amorphous HfO2 with 6.7 OH per nm², reaction O-H* + Ru(EtCp)2 → O-Ru(EtCp)* + EtCpH (Ru(EtCp)2 = bis(ethylcyclopentadienyl)ruthenium) at a full inhibitor layer of (dimethylamino)trimethylsilane (bound by SiMe3(NMe2) + H* → SiC3H9* + C2H7N; 2.5 per nm²), 1.19 nm² cell, gas at 10 Pa by transition-state theory on r2SCAN+rVV10 (remark: not checked against measurements; an unconfirmed saddle; one patch of a glass that a learned potential made; with estimated vibrations) -> log10 of the net rate per site in s⁻¹ at 150 °C, ignoring competing reactions -28.7, log10 of the net rate per site in s⁻¹ at 250 °C, ignoring competing reactions -23.6, log10 of the net rate per site in s⁻¹ at 350 °C, ignoring competing reactions -20.1
Co (0001), bare, reaction Ru(tmm)(CO)3 → C7H5O3Ru* + H* (by C-H scission; Ru(tmm)(CO)3 = tricarbonyl(trimethylenemethane)ruthenium) at a full inhibitor layer of acetic acid (bound by AcOH → C2H3O2* + ½ H2; 6.8 per nm²), less one molecule per cell,, 1.47 nm² supercell, gas pressure 10 Pa by transition-state theory on rev-vdW-DF2//r2SCAN+rVV10 (remark: not checked against measurements; an unconfirmed saddle; assumes that the H is carried off; the inhibitors move aside, over an unknown barrier; the top may be a constrained point on the way into the layer; with estimated vibrations) -> log10 of the net rate per site in s⁻¹ at 150 °C, ignoring competing reactions -12.6, log10 of the net rate per site in s⁻¹ at 250 °C, ignoring competing reactions -10.5, log10 of the net rate per site in s⁻¹ at 350 °C, ignoring competing reactions -9.0
OH-terminated a-TiO₂ (4.1 groups/nm²) following O–H* + Ru(C5H4C2H5)2(g) → O–Ru(C5H4C2H5)* + C5H5C2H5(g), reaction Ru(EtCp)* + H2 → RuH(EtCp)* + H* (with that H on an atom that held the fragment), 1.46 nm² supercell, gas pressure 10 Pa by transition-state theory on optB88-vdW//r2SCAN+rVV10 (remark: not checked against measurements; includes a rearrangement of the surface; one patch of a glass that a learned potential made; the adsorbed molecule has a nearly broken bond; the product can fall back, so it assumes a further step that takes 1 s) -> log10 of the net rate per site in s⁻¹ at 150 °C, ignoring competing reactions -5.9, log10 of the net rate per site in s⁻¹ at 250 °C, ignoring competing reactions -6.8, log10 of the net rate per site in s⁻¹ at 350 °C, ignoring competing reactions -7.4, log10 of the net rate per site in s⁻¹ at 450 °C, ignoring competing reactions -7.8
Ru (0001), bare, reaction AlMe2(OiPr) → AlMe(OiPr)* + Me* (AlMe2(OiPr) = isopropoxodimethylaluminium) at a full inhibitor layer of acetylacetone (enol) (bound by Hacac → C5H7O2* + ½ H2; 2.5 per nm²), 1.57 nm² supercell, gas pressure 10 Pa by transition-state theory on optB88-vdW//r2SCAN+rVV10 (remark: not checked against measurements; the inhibitors move aside, over an unknown barrier; the product can fall back, so it assumes a further step that takes 1 s; with estimated vibrations) -> log10 of the net rate per site in s⁻¹ at 150 °C, ignoring competing reactions -6.0, log10 of the net rate per site in s⁻¹ at 250 °C, ignoring competing reactions -5.9, log10 of the net rate per site in s⁻¹ at 350 °C, ignoring competing reactions -7.4
W (110), bare, reaction MoF6 → MoF6* (between the inhibitors) at a full inhibitor layer of acetylacetone (enol) (bound by Hacac → C5H7O2* + ½ H2; 2.7 per nm²), 1.48 nm² supercell, gas pressure 10 Pa by transition-state theory on optB88-vdW//r2SCAN+rVV10 (remark: not checked against measurements; each molecule is taken to wait as the bound ion; from a constrained structure, not a true saddle; the adsorbed precursor is ionized, so this holds only at about one per cell; the inhibitors move aside, over an unknown barrier; the product can fall back, so it assumes a further step that takes 1 s; the top may be a constrained point on the way into the layer; with estimated vibrations) -> log10 of the net rate per site in s⁻¹ at 250 °C, ignoring competing reactions -0.5, log10 of the net rate per site in s⁻¹ at 400 °C, ignoring competing reactions -2.6, log10 of the net rate per site in s⁻¹ at 550 °C, ignoring competing reactions -4.4
clean (100) surface of TiN, reaction MoOF4 → MoOF3* + F* at a full inhibitor layer of acetic acid (bound by AcOH → C2H3O2* + ½ H2; 5.6 per nm²), less one molecule per cell,, 1.78 nm² supercell, gas pressure 10 Pa by transition-state theory on optB88-vdW//r2SCAN+rVV10 (remark: not checked against measurements; the product can fall back, so it assumes a further step that takes 1 s; with estimated vibrations) -> log10 of the net rate per site in s⁻¹ at 250 °C, ignoring competing reactions -5.7, log10 of the net rate per site in s⁻¹ at 400 °C, ignoring competing reactions -4.3, log10 of the net rate per site in s⁻¹ at 550 °C, ignoring competing reactions -3.5
Cu₂O(100) with 5.6 bridging OH/nm² (model of native copper oxide), reaction Ru(dmpd)2 → C14H21Ru* + H* (by C-H scission; Ru(dmpd)2 = bis(2,4-dimethylpentadienyl)ruthenium), 1.43 nm² supercell, gas pressure 10 Pa by transition-state theory on optB88-vdW//r2SCAN+rVV10 (remark: r2SCAN+rVV10 missed its lab check on sticking probabilities; a by-product's leaving isn't counted; the product can fall back, so it assumes a further step that takes 1 s; with estimated vibrations) -> log10 of the net rate per site in s⁻¹ at 150 °C, ignoring competing reactions -17.6, log10 of the net rate per site in s⁻¹ at 250 °C, ignoring competing reactions -16.9, log10 of the net rate per site in s⁻¹ at 350 °C, ignoring competing reactions -16.4, log10 of the net rate per site in s⁻¹ at 450 °C, ignoring competing reactions -16.1
Mo (110), bare, reaction MoOCl4 → MoOCl3* + Cl* at a full inhibitor layer of ethanol (bound by EtOH → C2H5O* + ½ H2; 5.9 per nm²), 1.54 nm² supercell, gas pressure 10 Pa by transition-state theory on optB88-vdW//r2SCAN+rVV10 (remark: not checked against measurements; a product has no bond to the surface, and might desorb; an upper limit; the adsorbed precursor is ionized, so this holds only at about one per cell; the inhibitors move aside, over an unknown barrier; with estimated vibrations) -> log10 of the net rate per site in s⁻¹ at 250 °C, ignoring competing reactions 4.2, log10 of the net rate per site in s⁻¹ at 400 °C, ignoring competing reactions 4.1, log10 of the net rate per site in s⁻¹ at 550 °C, ignoring competing reactions 3.5
amorphous Si3N4 with 4.3 NH2 and 4.3 NH per nm², reaction Ru(PhEt)(Et-chd) → Ru(PhEt)* + Et-chd (Ru(PhEt)(Et-chd) = (1-ethyl-1,4-cyclohexadiene)(ethylbenzene)ruthenium) at a full inhibitor layer of butanal (bound by butanal → C4H8O*; 0.9 per nm²), 1.16 nm² cell, gas at 10 Pa by transition-state theory on optB88-vdW//r2SCAN+rVV10 (remark: not checked against measurements; from a constrained structure, not a true saddle; its edge-sharing tetrahedra may be unusually reactive; one patch of a glass that a learned potential made; the slab has a lower form; with estimated vibrations) -> log10 of the net rate per site in s⁻¹ at 150 °C, ignoring competing reactions -14.4, log10 of the net rate per site in s⁻¹ at 250 °C, ignoring competing reactions -10.6, log10 of the net rate per site in s⁻¹ at 350 °C, ignoring competing reactions -8.1
amorphous SiO₂ film surface with an areal OH density of 4.1/nm², reaction O-H* + Hf(NMe2)4 → O-Hf(NMe2)3* + HNMe2 (Hf(NMe2)4 = tetrakis(dimethylamido)hafnium) at a full inhibitor layer of butyltrihydroxysilane (bound by Si(nBu)(OH)3 + H* → SiC4H11O2* + H2O; 2.8 per nm²), 1.45 nm² supercell, gas pressure 10 Pa by transition-state theory on r2SCAN+rVV10 (remark: not checked against measurements; an unconfirmed saddle; one patch of a glass that a learned potential made; the separated products may be too high; the slab has a lower form; with estimated vibrations) -> log10 of the net rate per site in s⁻¹ at 150 °C, ignoring competing reactions -2.0, log10 of the net rate per site in s⁻¹ at 250 °C, ignoring competing reactions -2.7, log10 of the net rate per site in s⁻¹ at 350 °C, ignoring competing reactions -3.1
amorphous Al₂O₃ film surface with an areal OH density of 7.2/nm², reaction O-H* + MoO2Cl2 → O-MoO2Cl* + HCl at a full inhibitor layer of methanethiol (bound by MeSH + OH* → CH3S* + H2O; 4.5 per nm²), 1.11 nm² supercell, gas pressure 10 Pa by transition-state theory on HSE06-D3(BJ)//r2SCAN+rVV10 (remark: not checked against measurements; one patch of a glass that a learned potential made; the slab has a lower form; with estimated vibrations) -> log10 of the net rate per site in s⁻¹ at 250 °C, ignoring competing reactions -3.5, log10 of the net rate per site in s⁻¹ at 400 °C, ignoring competing reactions -2.7, log10 of the net rate per site in s⁻¹ at 550 °C, ignoring competing reactions -2.2
Cu (111), bare, reaction BuPO3H2 → O2P(OH)Bu* + H* (by O-H scission; BuPO3H2 = butylphosphonic acid), 1.48 nm² supercell, gas pressure 10 Pa by transition-state theory on rev-vdW-DF2//r2SCAN+rVV10 (remark: this method missed its lab check on sticking probabilities; assumes that the H is carried off) -> log10 of the net rate per site in s⁻¹ at 150 °C, ignoring competing reactions 3.9, log10 of the net rate per site in s⁻¹ at 250 °C, ignoring competing reactions 3.0, log10 of the net rate per site in s⁻¹ at 350 °C, ignoring competing reactions 2.4, log10 of the net rate per site in s⁻¹ at 450 °C, ignoring competing reactions 1.9
Mo native oxide, modeled as a-MoO₃ with 4.1 OH/nm², reaction O-H* + Hf(NMe2)4 → O-Hf(NMe2)3* + HNMe2 (Hf(NMe2)4 = tetrakis(dimethylamido)hafnium) at a full inhibitor layer of aniline (bound by aniline + OH* → C6H6N* + H2O; 2.7 per nm²), 1.46 nm² supercell, gas pressure 10 Pa by transition-state theory on r2SCAN+rVV10 (remark: not checked against measurements; a structure isn't fully relaxed; from a constrained structure, not a true saddle; its electronic state is in doubt; one patch of a glass that a learned potential made; with estimated vibrations) -> log10 of the net rate per site in s⁻¹ at 150 °C, ignoring competing reactions -1.0, log10 of the net rate per site in s⁻¹ at 250 °C, ignoring competing reactions 1.7, log10 of the net rate per site in s⁻¹ at 350 °C, ignoring competing reactions 1.7
model native oxide of W: a-WO₃, 4.1 OH nm⁻², reaction [C4H12NSi]H* + MoCl5 → [C4H12NSi]MoCl4* + HCl at a full inhibitor layer of bis(dimethylamino)dimethylsilane (bound by SiMe2(NMe2)2 + 2 H* → SiC4H13N* + C2H7N; 2.0 per nm²), 1.46 nm² supercell, gas pressure 10 Pa by transition-state theory on rev-vdW-DF2//r2SCAN+rVV10 (remark: not checked against measurements; a product has no bond to the surface, and might desorb; one patch of a glass that a learned potential made; other bonds change too; the reference layer relaxed to a lower form; with estimated vibrations) -> log10 of the net rate per site in s⁻¹ at 250 °C, ignoring competing reactions 2.7, log10 of the net rate per site in s⁻¹ at 400 °C, ignoring competing reactions 2.1, log10 of the net rate per site in s⁻¹ at 550 °C, ignoring competing reactions 1.7